When W-site Sc (next to 2 S and 4 Se) in triclinic ReSSe7W3 (space group P1) (1 in 6) is calculated with r²SCAN+D3(BJ), the lattice constant a is 3.363 Å, the lattice constant b is 5.771 Å, the lattice constant c is 13.04 Å, the mean distance from the doped site to its 6 nearest neighbours is 2.570 Å and the change in volume per atom is 1.121 %.
When monoclinic ordered Sr0.5Ca0.5O2 (space group C2) is calculated with DFT (r2SCAN), the lattice constant a is 7.007 Å, the lattice constant b is 3.730 Å and the lattice constant c is 7.229 Å.
We ran DFT (PBEsol) on MnRhP (space group Pnma) and found that its lattice constant a is 6.065 Å, its lattice constant b is 3.586 Å, its lattice constant c is 7.015 Å, its density is 8.222 g/cm³, its mean distance to the nearest neighbour is 2.312 Å and its shortest distance between two atoms is 2.254 Å.
We ran DFT (r2SCAN) on Pt substituting for Cu in Ca2CuO3 (space group Immm) (11.1% Pt) and found that its lattice constant a is 3.253 Å, its lattice constant b is 3.804 Å, its lattice constant c is 12.11 Å, its mean distance from the doped site to its 4 nearest neighbours is 2.006 Å and its change in volume per atom is 0.799 %.
We ran DFT (r2SCAN) on Sb-site Sn in hexagonal SbSc2Se (space group P-6m2) (1 in 12) and found that its lattice constant a is 4.009 Å, its lattice constant c is 6.735 Å, its mean distance from the doped site to its 6 nearest neighbours is 2.873 Å and its change in volume per atom is 0.117 %.
When orthorhombic barium lead hafnium oxide BaPbHf2O6 (space group Imm2) is calculated with hybrid DFT (HSE06), the lattice constant a is 5.851 Å, the lattice constant b is 8.270 Å, the lattice constant c is 5.901 Å, the density is 9.277 g/cm³, the mean distance to the nearest neighbour is 2.158 Å and the mean distance from Hf to its 6 nearest neighbours is 2.080 Å.
When Ta2CoAl3 (space group P63/mmc) is calculated with DFT (r2SCAN), the lattice constant a is 5.070 Å and the lattice constant c is 7.819 Å.
When Hg-site In (site 2 of 2) in orthorhombic cadmium mercury zinc telluride CdHg3Zn4Te8 (space group Pmm2) (1 in 6) is calculated with DFT (r2SCAN), the lattice constant a is 4.482 Å, the lattice constant b is 8.998 Å, the lattice constant c is 12.80 Å, the mean distance from the doped site to its 4 nearest neighbours is 2.896 Å and the change in volume per atom is 1.153 %.
When YPtAu2 (space group I-4m2) is calculated with DFT (r2SCAN), the lattice constant a is 4.153 Å and the lattice constant c is 8.668 Å.
When MnCo8 (space group I4/mmm) is calculated with DFT (r2SCAN), the lattice constant a is 7.520 Å, the lattice constant c is 3.547 Å, the density is 8.715 g/cm³, the mean distance to the nearest neighbour is 2.428 Å and the shortest distance between two atoms is 2.406 Å.
When trigonal Ca3SeTe2 (space group P-3m1) is calculated with hybrid DFT (HSE06), the lattice constant a is 4.403 Å, the lattice constant c is 10.82 Å, the density is 4.154 g/cm³, the mean distance to the nearest neighbour is 3.096 Å and the mean distance from Ca to its 6 nearest neighbours is 3.118 Å.
We ran DFT (r2SCAN) on TaCu2Al (space group P4mm) and found that its lattice constant a is 2.823 Å, its lattice constant c is 6.948 Å, its density is 10.05 g/cm³, its mean distance to the nearest neighbour is 2.564 Å and its shortest distance between two atoms is 2.492 Å.
When Hf-site Y in tetragonal intermetallic Hf2ZrNi (space group P4/mmm) (1 in 16) is calculated with DFT (r2SCAN), the lattice constant a is 3.205 Å, the lattice constant c is 7.513 Å, the mean distance from the doped site to its 4 nearest neighbours is 2.894 Å and the change in volume per atom is 1.280 %.
When monoclinic ordered SnSe1.5Te0.5 (space group Pm) is calculated with HSE06+D3, the lattice constant a is 6.455 Å, the lattice constant b is 3.893 Å, the lattice constant c is 6.718 Å, the density is 5.921 g/cm³, the mean distance to the nearest neighbour is 2.736 Å and the β of the conventional cell is 90.07 °.
When Ba-site K (site 2 of 2) in monoclinic Ba6F2NO3 (space group C2/m) (1 in 18) is calculated with DFT (r2SCAN), the lattice constant a is 6.827 Å, the lattice constant b is 11.85 Å, the lattice constant c is 6.845 Å, the mean distance from the doped site to its 6 nearest neighbours is 2.898 Å and the change in volume per atom is -0.017 %.
When Pd substituting for Nb in NbIr (space group P4/mmm) (1 in 16) is calculated with DFT (r2SCAN), the lattice constant a is 2.865 Å, the lattice constant c is 3.847 Å, the mean distance from the doped site to its 12 nearest neighbours is 2.762 Å and the change in volume per atom is -0.319 %.
When As substituting for Ge in Pt4GeSi (space group P4/mmm) (1 in 4) is calculated with DFT (r2SCAN), the lattice constant a is 3.936 Å, the lattice constant c is 6.245 Å, the mean distance from the doped site to its 8 nearest neighbours is 2.568 Å and the change in volume per atom is 0.569 %.
We ran DFT (r2SCAN) on Sr-site K (12-fold site) in orthorhombic strontium magnesium silicide Sr2Mg5Si3 (space group Cmm2) (1 in 6) and found that its lattice constant a is 6.373 Å, its lattice constant b is 6.384 Å, its lattice constant c is 11.90 Å, its mean distance from the doped site to its 12 nearest neighbours is 3.511 Å and its change in volume per atom is 0.695 %.
When hexagonal intermetallic V2Ru3Ir3 (space group P-6m2) is calculated with DFT (r2SCAN), the lattice constant a is 5.412 Å and the lattice constant c is 4.289 Å.
We ran DFT (r2SCAN) on hexagonal Bi2GeZr6 (space group P-62m) and found that its lattice constant a is 7.683 Å, its lattice constant c is 3.994 Å, its density is 8.441 g/cm³, its mean distance to the nearest neighbour is 2.874 Å and its shortest distance between two atoms is 2.719 Å.
When tetragonal samarium ruthenium phosphide SmRu2P2 (space group I4/mmm) is calculated with DFT (PBEsol), the lattice constant a is 4.018 Å and the lattice constant c is 9.889 Å.
We ran hybrid DFT (HSE06) on I-site Br (site 2 of 2) in monoclinic gallium iodide GaI2 (space group C2) (1 in 16) (remark: doubtful) and found that its lattice constant a is 11.04 Å, its lattice constant b is 8.646 Å and its lattice constant c is 7.323 Å.
We ran DFT (PBEsol) on Pb5CdSe3Te3 (space group P1) and found that its lattice constant a is 4.379 Å, its lattice constant b is 7.590 Å and its lattice constant c is 11.58 Å.
We ran DFT (r2SCAN) on orthorhombic scandium aluminum silicide Sc2AlSi2 (space group Immm) and found that its lattice constant a is 3.930 Å, its lattice constant b is 5.518 Å and its lattice constant c is 8.066 Å.
When Au substituting for Si in BaSi2 (space group P6/mmm) (1 in 24) is calculated with DFT (r2SCAN), the lattice constant a is 4.126 Å and the mean distance from the doped site to its 3 nearest neighbours is 2.435 Å.
We ran DFT (r2SCAN) on Ga-site Cd in chalcopyrite CuGaTe2 (1 in 10) and found that its lattice constant a is 6.044 Å, its lattice constant c is 12.06 Å, its mean distance from the doped site to its 4 nearest neighbours is 2.790 Å and its change in volume per atom is 0.780 %.
We ran DFT (r2SCAN) on As substituting for S (site 5 of 5) in MgZn7S5Se3 (space group P3m1) (1 in 15) and found that its lattice constant a is 3.902 Å, its lattice constant c is 25.77 Å, its mean distance from the doped site to its 4 nearest neighbours is 2.453 Å and its change in volume per atom is 0.609 %.
When Al-site Ga (site 1 of 2) in monoclinic intermetallic Ti3TaAl4 (space group C2/m) (1 in 16) is calculated with DFT (r2SCAN), the lattice constant a is 9.899 Å, the lattice constant b is 5.622 Å, the lattice constant c is 4.952 Å, the mean distance from the doped site to its 12 nearest neighbours is 2.834 Å and the change in volume per atom is -0.235 %.
We ran DFT (r2SCAN) on Ag-site Au in cubic intermetallic PtAg3 (space group Pm-3m) (1 in 24) and found that its lattice constant a is 4.052 Å, its mean distance from the doped site to its 12 nearest neighbours is 2.868 Å and its change in volume per atom is 0.064 %.
We ran DFT (r2SCAN) on monoclinic Cd5PbS3Se3 (space group Cm) and found that its lattice constant a is 15.55 Å, its lattice constant b is 4.307 Å and its lattice constant c is 10.39 Å.
We ran DFT (r2SCAN) on N substituting for O (site 1 of 3) in CdZn2O3 (space group Cc) (1 in 18) and found that its lattice constant a is 5.756 Å, its lattice constant b is 10.11 Å, its lattice constant c is 5.734 Å, its mean distance from the doped site to its 4 nearest neighbours is 2.023 Å and its change in volume per atom is 0.076 %.
When trigonal tantalum silicide TaSi2 (space group P3112) is calculated with DFT (r2SCAN), the lattice constant a is 4.781 Å and the lattice constant c is 6.560 Å.